CaCrO4 (space group I41/a) was studied in r²SCAN, where its mean Bader charge (Ca) equals 1.68 e, its mean Bader charge (Cr) equals 2.22 e and its mean Bader charge (O) equals -0.97 e. the Sr-Cu compound SrCu3 (space group P6_3/mmc) was studied in r²SCAN, where its mean Bader charge (Sr) equals 1.35 e and its mean Bader charge (Cu) equals -0.45 e. Within r²SCAN, yttrium iron silicide (YFeSi2) (space group P2_1/m) is found to have a mean Bader charge (Y) of 1.66 e, a mean Bader charge (Fe) of -0.70 e and a mean Bader charge (Si) of -0.48 e. Within r²SCAN, the Nb-Au compound NbAu8 (space group I4/mmm) is found to have a mean Bader charge (Nb) of 1.59 e and a mean Bader charge (Au) of -0.20 e. Within r²SCAN, chromium nickel phosphide (CrNiP2) (space group Pmc2_1) is found to have a mean Bader charge (Cr) of 0.92 e, a mean Bader charge (Ni) of 0.22 e and a mean Bader charge (P) of -0.57 e. Within r²SCAN, bismuth gallium oxide (Bi25GaO39) (space group P1) is found to have a mean Bader charge (Bi) of 1.87 e, a mean Bader charge (Ga) of 1.87 e and a mean Bader charge (O) of -1.25 e. Within r²SCAN+rVV10, Ag3AuI8 (space group C2/m) is found to have a mean Bader charge (Ag) of 0.40 e, a mean Bader charge (Au) of 0.16 e and a mean Bader charge (I) of -0.17 e. lanthanum nickel germanide (La4Ni3Ge8) (space group Pmm2) was studied in r²SCAN, where its mean Bader charge (La) equals 1.51 e, its mean Bader charge (Ni) equals -0.45 e and its mean Bader charge (Ge) equals -0.58 e. Within r²SCAN+U+rVV10, Fe(AsF3)2(AsF6)2 (space group P2_1/c) is found to have a mean Bader charge (Fe) of 1.66 e, a mean Bader charge (As) of 2.68 e and a mean Bader charge (F) of -0.69 e. Cs2Mo5O16 (space group C2/c) was studied in r²SCAN, where its mean Bader charge (Cs) equals 0.93 e, its mean Bader charge (Mo) equals 2.79 e and its mean Bader charge (O) equals -0.99 e. strontium nickel silver arsenide (Sr2NiAgAs2) (space group P-6m2) was studied in r²SCAN, where its mean Bader charge (Sr) equals 1.43 e, its mean Bader charge (Ni) equals -0.29 e, its mean Bader charge (Ag) equals -0.30 e and its mean Bader charge (As) equals -1.13 e. Pd5Pt6Ga (space group Immm) was studied in r²SCAN, where its mean Bader charge (Pd) equals 0.09 e, its mean Bader charge (Pt) equals -0.24 e and its mean Bader charge (Ga) equals 0.96 e. Within r²SCAN, the Ba-Ag-Ga compound Ba2AgGa2 (space group C2/m) is found to have a mean Bader charge (Ba) of 1.18 e, a mean Bader charge (Ag) of -0.70 e and a mean Bader charge (Ga) of -0.83 e. Na2ZrSeS2 (space group C2/m) was studied in r²SCAN, where its mean Bader charge (Na) equals 0.86 e, its mean Bader charge (Zr) equals 2.20 e, its mean Bader charge (Se) equals -1.30 e and its mean Bader charge (S) equals -1.31 e. Within r²SCAN, the Ca-Pd-Ag compound Ca4Pd2Ag3 (space group P-3m1) is found to have a mean Bader charge (Ca) of 1.33 e, a mean Bader charge (Pd) of -1.46 e and a mean Bader charge (Ag) of -0.81 e. the Sr-Mg-In compound Sr4Mg3In (space group P4/mmm) was studied in r²SCAN, where its mean Bader charge (Sr) equals 1.18 e, its mean Bader charge (Mg) equals -1.05 e and its mean Bader charge (In) equals -1.55 e. Within r²SCAN, calcium silver vanadium oxide (CaAg2V4O12) (space group P4/nbm) is found to have a mean Bader charge (Ag) of 0.82 e, a mean Bader charge (Ca) of 1.68 e, a mean Bader charge (V) of 2.26 e and a mean Bader charge (O) of -1.03 e. K2HgPt(CN)6·2H2O (space group P21/c) was studied in r²SCAN+rVV10, where its mean Bader charge (K) equals 0.89 e, its mean Bader charge (Hg) equals 0.86 e, its mean Bader charge (Pt) equals 0.61 e, its mean Bader charge (C) equals 0.88 e, its mean Bader charge (O) equals -1.23 e and its mean Bader charge (N) equals -1.41 e. Within r²SCAN, the Zr-Fe-Ag compound Zr4FeAg (space group P4/mcc) is found to have a mean Bader charge (Zr) of 0.83 e, a mean Bader charge (Fe) of -2.01 e and a mean Bader charge (Ag) of -1.30 e. Within r²SCAN, WRu5Ga4 (space group P4/mmm) is found to have a mean Bader charge (W) of 0.83 e, a mean Bader charge (Ru) of -0.61 e and a mean Bader charge (Ga) of 0.55 e. the Ca-Ag-Zn-Ga compound CaAgZn2Ga2 (space group P-3m1) was studied in r²SCAN, where its mean Bader charge (Ca) equals 1.38 e, its mean Bader charge (Ag) equals -0.27 e, its mean Bader charge (Zn) equals -0.18 e and its mean Bader charge (Ga) equals -0.38 e. PrOs4B4 (space group P42/n) was studied in r²SCAN, where its mean Bader charge (Pr) equals 1.70 e, its mean Bader charge (Os) equals -0.25 e and its mean Bader charge (B) equals -0.17 e. thallium neptunium oxide (TlNpO4) (space group C2/c) was studied in r²SCAN, where its mean Bader charge (Tl) equals 0.86 e, its mean Bader charge (Np) equals 2.95 e and its mean Bader charge (O) equals -0.95 e. Within r²SCAN, the Ag-Zn-Al compound Ag12ZnAl6 (space group R-3) is found to have a mean Bader charge (Ag) of -0.46 e, a mean Bader charge (Zn) of 0.34 e and a mean Bader charge (Al) of 0.86 e.